At the DFT-PBEsol level, the band of the symmetric C-H stretch of CH3 bonded to Si (3 modes per cell) at the reacting site after the step Hf-O-H* + SiMe3(NMe2) → Hf-O-SiMe3* + HNMe2 (earlier: HfCl4 binds at O-H and loses Cl as HCl, then H2O replaces the grafted group's Cl with OH, releasing HCl (three times)) on α-cristobalite SiO2(101) with a single-silanol density of 4.9 nm⁻² (supercell cross-section 1.6 nm²) (remark: another conformer than in r2SCAN+rVV10; the product may have lower forms) shows an average length of the stretching bonds of 1.104 Å.